DFT results

With r²SCAN+rVV10, we obtain for the etch step CCl4(g) → CCl3 (on 1 Si) + Cl (on 1 Si), where the CCl3 is held only through its Cl, with no bond from its C to the surface (CCl4 breaking its C-Cl bond) on clean 4H-SiC(11-20) (1.07 nm² surface cell) a Cl-C separation at the saddle point (bond broken in the reaction) of 2.28 angstrom and a ν$_{imag}$ of the transition state (lower bound) of 262 cm^-1.